crystal & symmetry & system & functional & remark & result \\
\hline
bare Ni(111) & - & band of the symmetric Ni-Cl stretch of Cl bonded to three Ni (mixed with the motion of the slab's own bonds; one mode per cell) at the reacting site after the step MoO2Cl2 → MoO2Cl* + Cl*, 0.8 nm² cell & r2SCAN+rVV10 & not checked against measurements; the product may have lower forms & IIR per cell (E ⊥ surface) 1.0 km/mol \\
CH₃C(CH₂)N adsorbed on Co-precovered (2.7 nm⁻²) Si-terminated CoSi₂(111) & - & simulation cell of 1.12 nm² in the surface plane & optB88-vdW//rev-vdW-DF2 & the same calculation in rev-vdW-DF2 missed its lab check on clean surfaces & formation energy w.r.t. CH₄(g) + NH₃(g) + H₂(g) 2.25 eV; adsorption energy relative to that on the clean surface (positive = destabilized) 0.15 eV \\
a-InZnO (In:Zn = 1:1) & - & In atom (neighbours O at 2.09, 2.14, 2.17, 2.23 and 2.46 Å; H at 1.83 Å; nearest metal Zn at 2.80 Å; 1.83 Å from the defect) at an O vacancy holding two H (charge 0; as two H on metals; the missing O was bonded to 3 In and 1 Zn; nearest metals Zn at 1.9 Å, In at 2.1 Å, In at 2.2 Å, In at 2.8 Å and In at 3.0 Å) & r2SCAN ΔSCF & not checked against measurements; a learned potential made the glass & In 3d core-level shift (CLS) from the mean In binding energy in the pristine film -0.20 eV \\
Al self-adatom on Al(111) with 25 at.% Cr in the outermost layer & - & - & DFT-PBEsol & the added element's arrangement is assumed & distance to the closest Al atom at the transition state for the easiest surface hop 2.63 Å; vertical distance above the clean surface's outermost atom at the saddle of the minimum-barrier hop 2.01 Å; Bader charge at the saddle point for the most favorable hop 0.10 e; abs(ms) of the adatom from Hirshfeld partitioning, saddle point of the lowest-barrier hop 0.01 μ_B \\
TiSi2 & Fddd & Co migration by the vacancy mechanism, starting from Co on Si's site and a vacancy of Si, whose lowest pair has Co moved to Ti's site, axes a < b < c & DFT-r2SCAN & not checked against measurements; an upper bound; activation energies built on it missed their lab check & activation energy for migration in the [11̄0] direction 1.06 eV; upper bound on the barrier to 3D long-range migration, Em 1.09 eV; E_saddle,max (solute hops) − E_min (solute–vacancy pair) 0.92 eV \\
AlI₄/D0_23-ZrAl₃(110) (Al-terminated) & - & - & r2SCAN+rVV10//rev-vdW-DF2 & the same calculation in rev-vdW-DF2 missed its lab check; some starts fell apart, so it may be short-lived & reaction energy of formation from solid aluminum, gaseous HI and gaseous H₂ -6.17 eV \\
the transition state in the aqueous cleavage of the Ti-N bond of TiF3-NHTi(OH)3 (a cluster model of the oxidised surface of a nitride of Ti) by acid hydrolysis with H3O⁺ & - & 3 further explicit waters, etchant at 1 mol/L, hydrolysis; at this point: Ti-N breaks and H transfer & ωB97M-V/SMD//B3LYP-D4 & - & bond order (Wiberg) of the Ti–N linkage to the departing fragment 0.11; IAO partial charge of the central Ti 1.60 e; partial charge on the leaving nitrogen from intrinsic atomic orbital analysis -0.84 e \\
MgZn₃Se₄ & P4̄3m & tantalum at the zinc position (TaZn), alloy with ordered site occupancies & DFT-HSE06 & - & PL FWHM (300 K, electron capture, initial charge +2) 0.31 eV \\
the gas-phase dissociative electron attachment e⁻ + BH(tBu)2 → B(tBu)2⁻ + H & - & - & CCSD(T)//ωB97X-D3(BJ) & not checked against measurements; a ground state's spin is unsure & thermodynamic energy threshold E_thr at 0 K 4.20 eV \\
OH-terminated m-ZrO₂(1̄11) (4.5 bridging OH nm⁻²) & - & O atom (bonded to H and O; donating an H bond to O) of intact adsorbed H2O2, surface coverage 0.75 nm⁻² & r2SCAN+rVV10 & at best metastable, as a reacted form is lower; a bond of the surface opens & bond length d(O-H) 0.99 Å; O-O bond distance 1.45 Å; H···O hydrogen-bond length (as donor) 1.75 Å; z − z(top heavy atom of the adsorbate-free surface) 1.6 Å \\
V_Ga near the a-HfO₂/a-InGaZnO₄ interface & - & depth in a-InGaZnO₄ = 1.0 Å, relative to interface 1 & TASK & one site in one model; a metastable level in HSE06; the defect moves or rebonds away from this site; the same calculation in HSE06 missed its lab check & -2/-3 trap level above the valence band edge of amorphous InGaZnO₄ 1.08 eV \\
gas-phase dissociation Zr(NHMe)(NMe2)3 → Zr(NHMe)(NMe2)2 + NMe2 & - & - & B2GP-PLYP-D3(BJ)//ωB97X-D3(BJ) & not checked against measurements & bond dissociation energy at 0 K 3.84 eV \\